DFT results

DFT-LDA predicts that a neutral Cs vacancy in ordered Cs0.5K0.5NaTe [P4mm] (24-atom supercell) (remark: doubtful) has a total spin magnetic moment of the cell of 0.005 μ_B and a largest single-site spin moment (m_max) of 0.000 μ_B.
r2SCAN+rVV10 predicts that a Bi substitutional on S (site 3 of 3) in AlMnY3S7 [P6_3] (1 out of 14) (remark: not the ground state) has a total spin magnetic moment of the cell of 9 μ_B and a largest single-site spin moment (m_max) of 4.221 μ_B.
HSE03 gives a Ta substitutional on vanadium in VNb2O6 [P4_2/mnm] (1 out of 4) (remark: not the ground state) a total spin magnetic moment of the cell of 8 μ_B and a largest single-site spin moment (m_max) of 1.922 μ_B.
r2SCAN+D3(BJ) gives a neutral Se vacancy in ZrHf2S4Se2 [P-3m1] (36-atom supercell) (remark: doubtful: the moment doesn't fit the electron count, so bands are partly filled on this k-mesh) a total spin magnetic moment of the cell of 1.78 μ_B and a largest single-site spin moment (m_max) of 0.258 μ_B.
r²SCAN predicts that a neutral Cd vacancy (site 5 of 5) in Cd5MgSe2Te4 [P3m1] (36-atom supercell) (remark: doubtful: the moment doesn't fit the electron count, so bands are partly filled on this k-mesh) has a total spin magnetic moment of the cell of 1.265 μ_B and a largest single-site spin moment (m_max) of 0.219 μ_B.
DFT-LDA predicts that an Ag substitutional on Zn in ordered Rb2Cd0.5Zn0.5Sn [C2/m] (1 out of 4) (remark: doubtful: the moment doesn't fit the electron count, so bands are partly filled on this k-mesh) has a total spin magnetic moment of the cell of 0.750 μ_B and a largest single-site spin moment (m_max) of 0.272 μ_B.
MS0 predicts that an As substitutional on S (site 1 of 2) in Ni3Cs2S4 [P6_3/mmc] (1 out of 16) has a total spin magnetic moment of the cell of 1 μ_B and a largest single-site spin moment (m_max) of 0.243 μ_B.
r²SCAN gives a neutral As vacancy in Zn4CsP2As [P4/mmm] (32-atom supercell) (remark: doubtful) a total spin magnetic moment of the cell of 1 μ_B.
GGA-PBEsol gives Bi substituting for Si (site 1 of 3) in VNi2Si3 [P-4m2] (8.33% Bi) (remark: doubtful) a total spin magnetic moment of the cell of 1.111 μ_B and a largest single-site spin moment (m_max) of 0.213 μ_B.
r²SCAN predicts that an In substitutional on Si in beta-Si3N4 (1 out of 12) (remark: doubtful: the moment doesn't fit the electron count, so bands are partly filled on this k-mesh) has a total spin magnetic moment of the cell of 0.722 μ_B and a largest single-site spin moment (m_max) of 0.166 μ_B.
GGA-PBEsol gives Ag substituting for Li in LiLa2FeO6 [R-3] (1 in 4) (remark: not the ground state) a total spin magnetic moment of the cell of 12 μ_B and a largest single-site spin moment (m_max) of 2.197 μ_B.
BLYP predicts that P substituting for O in Cs4RhO4 [C2/m] (1 in 16) has a total spin magnetic moment of the cell of 9.002 μ_B and a largest single-site spin moment (m_max) of 1.528 μ_B.
r2SCAN+D3(BJ) gives a Si substitutional on As in BaLi4As2 [R-3m] (1 out of 14) (remark: doubtful: the moment doesn't fit the electron count, so bands are partly filled on this k-mesh) a total spin magnetic moment of the cell of 0.852 μ_B and a largest single-site spin moment (m_max) of 0.222 μ_B.
GGA-PBEsol predicts that Cd substituting for Na (site 2 of 2) in α-NaVO3 [C2/c] (1 in 8) has a total spin magnetic moment of the cell of 1 μ_B and a largest single-site spin moment (m_max) of 0.198 μ_B.
DFT-LDA predicts that a Mo substitutional on Cu in anti-ReO3 Cu3N (1 out of 24) (remark: doubtful: the moment doesn't fit the electron count, so bands are partly filled on this k-mesh) has a total spin magnetic moment of the cell of 1.159 μ_B and a largest single-site spin moment (m_max) of 0.871 μ_B.
HSE gives a neutral Ca antisite on the Pu site in PuCaO4 [R-3m] (24-atom supercell) a total spin magnetic moment of the cell of 4 μ_B and a largest single-site spin moment (m_max) of 1.099 μ_B.
GGA-PBEsol gives a Ni substitutional on W in WSrO4 [C2/c] (1 out of 4) (remark: doubtful: it relaxed to a cell whose proportions differ from the given one's by over 8%) a total spin magnetic moment of the cell of 4 μ_B and a largest single-site spin moment (m_max) of 1.481 μ_B.
r²SCAN predicts that a neutral I vacancy (site 2 of 2) in GaI2 [C2] (48-atom supercell) has a total spin magnetic moment of the cell of 1 μ_B and a largest single-site spin moment (m_max) of 0.291 μ_B.
PBEsol+U predicts that a neutral K vacancy in CoNaK2N6O12 [Fm-3] (44-atom supercell) has a total spin magnetic moment of the cell of 1.002 μ_B and a largest single-site spin moment (m_max) of 0.040 μ_B.
GGA-PBEsol gives an Ir substitutional on Sn in LiNbO3-type SnZnO3 [R3c] (1 out of 8) a total spin magnetic moment of the cell of 1 μ_B and a largest single-site spin moment (m_max) of 0.517 μ_B.
SCAN+rVV10 gives a Sn substitutional on Bi in Bi2Sr3Se6 [R-3m] (1 out of 6) a total spin magnetic moment of the cell of 0.998 μ_B and a largest single-site spin moment (m_max) of 0.227 μ_B.
r2SCAN+rVV10 gives La substituting for Ba (5-fold site) in Ba2OFAt [C2/m] (1 in 12) (remark: doubtful: the k-mesh, or the interpolation on it, may be too coarse) a total spin magnetic moment of the cell of 0.926 μ_B.
HSE gives a neutral Ag antisite on the S site (next to 1 Ag and 3 Cr) in TaCr3Ag2S8 [R-3m] (28-atom supercell) a total spin magnetic moment of the cell of 17 μ_B and a largest single-site spin moment (m_max) of 2.945 μ_B.
r2SCAN+rVV10 gives Co substituting for Ga in orthorhombic LaGaO3 [Pnma] (1 in 8) (remark: doubtful: the run may have ended in a false, metastable or unconverged electronic or spin state) a total spin magnetic moment of the cell of 4 μ_B and a largest single-site spin moment (m_max) of 3.025 μ_B.
r²SCAN predicts that a neutral Sc antisite on the Ti site in Ti2ScBa3O9 [P-3m1] (30-atom supercell) (remark: doubtful) has a total spin magnetic moment of the cell of 2.994 μ_B.
r2SCAN+D3(BJ) gives a neutral Se antisite on the Ga site (site 6 of 7) in ordered Ga0.875Al0.125Se [P3m1] (48-atom supercell) a total spin magnetic moment of the cell of 1 μ_B and a largest single-site spin moment (m_max) of 0.317 μ_B.
r²SCAN predicts that a P substitutional on O (site 2 of 3) in PtSrBaO3 [C2/m] (1 out of 18) has a total spin magnetic moment of the cell of 1 μ_B and a largest single-site spin moment (m_max) of 0.321 μ_B.
HISS predicts that a W substitutional on vanadium (site 1 of 2) in ordered Ta0.5Nb0.5VO3 [R3] (1 out of 8) has a total spin magnetic moment of the cell of 15 μ_B and a largest single-site spin moment (m_max) of 2.337 μ_B.
GGA-PBEsol gives a Mg substitutional on Ga in a sheet of ordered In0.5Ga0.5S0.5Se0.5 (1 out of 9) a total spin magnetic moment of the cell of 1 μ_B and a largest single-site spin moment (m_max) of 0.146 μ_B.
GGA-PBEsol gives a Ge substitutional on P in ScNaP2S6 [Fdd2] (doped with 12.5% germanium) a total spin magnetic moment of the cell of 1 μ_B and a largest single-site spin moment (m_max) of 0.079 μ_B.
r2SCAN+rVV10 predicts that a Cr substitutional on Bi in Al4Bi2O9 [Pbam] (1 out of 4) has a total spin magnetic moment of the cell of 3 μ_B and a largest single-site spin moment (m_max) of 2.447 μ_B.
SOGGA predicts that Sn substituting for Bi in Cs4Au2AsBi [Amm2] (1 in 4) has a total spin magnetic moment of the cell of 1 μ_B and a largest single-site spin moment (m_max) of 0.193 μ_B.